Nb<sub>5</sub>Ni [Cmmm], uniaxially strained by -1% along [001]
functional: r2SCAN
unit cell dimension a: 4.584 Å
b lattice parameter: 13.36 Å
c-axis lattice parameter: 3.266 Å
D<sub>calc</sub>: 8.686 g/cc
average nearest-neighbor distance ⟨d<sub>NN</sub>⟩: 2.719 Å
shortest Nb–neighbor distance in the first coordination shell: 2.716 Å

C<sub>4</sub>H<sub>12</sub>Si [Pnma]
functional: rVV10
direction-averaged hole mass m<sub>h</sub> (harmonic mean): 2.084 m_0

MgMn<sub>3</sub>Se<sub>2</sub>Te<sub>2</sub> [P3m1]
functional: PBEsol+SOC
maximum atom-resolved spin moment: 4.384 μB
largest orbital moment magnitude on any atom: 0.025 μB

In<sub>5</sub>GaSe<sub>6</sub> [Cm], under biaxial strain of +1% in the (001) plane
functional: N12-SX
computed smallest direct gap: 1.102 eV

Hf<sub>6</sub>NiBi<sub>2</sub> [P-62m]
functional: HSE06
ΔE<sub>f</sub>: -0.33 eV/atom

LuVNO [P4/mmm]
functional: PET-OMat-S (machine-learned potential)
incompressibility: 157 GPa

Y<sub>4</sub>Pt<sub>4</sub>Ga [C2/m]
functional: r2SCAN
Debye temperature Θ<sub>D</sub> from the average sound velocity: 201.7 K

NaRuBi<sub>2</sub>O<sub>6</sub> [R3]
functional: SevenNet-l3i5 (machine-learned potential)
Voigt–Reuss–Hill shear modulus: 27.41 GPa
polycrystalline Young's modulus (Hill): 71.69 GPa
elastic modulus C<sub>11</sub>: 125.1 GPa
elastic modulus C<sub>12</sub>: 76.44 GPa
elastic modulus C<sub>13</sub>: 33.97 GPa
elastic modulus C<sub>33</sub>: 68.62 GPa

In<sub>2</sub>Ga<sub>4</sub>AlSb<sub>7</sub> [R3m]
functional: r2SCAN
V/N: 30.8 Å³/atom

1T-TiTe2 [P-3m1], -2% biaxial strain in the (11-20) plane
functional: rVV10
average DOS within approximately ±0.2 eV of the Fermi level: 0.517 states/eV per atom
mean carrier speed at the Fermi energy: 3.823 10⁵ m/s
strain energy E<sub>s</sub>: 5.646 meV atom⁻¹
direction-averaged in-plane stress σ<sub>ip</sub> (positive for tension): -1.579 GPa

Na<sub>2</sub>SiMoN<sub>4</sub> [I-4]
functional: r2SCAN
remark: doubtful
direction-averaged hole mass m<sub>h</sub> (harmonic mean): 1.643 m_0

La<sub>2</sub>Rh [R-3m]
functional: HSE06
average DOS within approximately ±0.2 eV of the Fermi level: 0.827 states/eV per atom
mean carrier speed at the Fermi energy: 4.584 10⁵ m/s